DFT results

tetragonal Y₇InN₇ in #123 | r²SCAN | enthalpy of formation -1.76 eV/atom
monoclinic Li₂Hf₆Os₅Cu₂Sb₆ in #5 | r²SCAN | enthalpy of formation -0.43 eV/atom
monoclinic BiMo₂O₇ in #13 | r²SCAN | enthalpy of formation -1.91 eV/atom
Li18Cd11Sn9AsHS39 in P1 | r²SCAN | enthalpy of formation -0.94 eV/atom